[LDA on r2SCAN+rVV10 geometries] Ba-for-Al substitution at the (11-20) 180° domain wall of wurtzite-structure AlN, armchair-type inversion boundary, defect charge -1, wall area per defect 107 Å² (remark: not checked against measurements; a deeper place may be missing; uncorrected for its images' field, which can attract the wall): binding energy to the wall (positive if they attract) = 0.065 eV